Calculated properties

compound & system & theory & remark & result \\
\hline
gas-phase dissociative ionization e⁻ + LaH(OMe)2 → La(OMe)2 + H⁺ + 2 e⁻ & - & B2GP-PLYP-D3(BJ)//ωB97X-D3(BJ) & not checked against measurements & thermochemical threshold E$_{th}$(0 K) 16.22 eV \\
reaction Ru(acac)2(CO)2* → Ru(CH3C(O)CC(CH3)O)(acac)(CO)2* + H* on Al-terminated RuAl(100) precovered with 1.9 acac per nm² & 1.61 nm² cell, acac: acetylacetonate & rev-vdW-DF2 & this method missed its lab check on clean surfaces' barriers; the barrier may be too high, as the path starts above the reactants' lowest state & activation barrier relative to the adsorbed reactant 0.89 eV \\